crystal  system  method  remark  average phonon-defect scattering rate at 1 THz [ns⁻¹]
monoclinic Ga2O3  Al interstitial (Al_i), charge state +3, free-carrier scattering neglected, defect concentration 1 × 10²⁰ cm⁻³  r2SCAN + T-matrix and Boltzmann transport  this method missed its lab check on dopants that give free carriers; the defect's scattering is probably a little low; the longest shear waves are probably too slow  1.5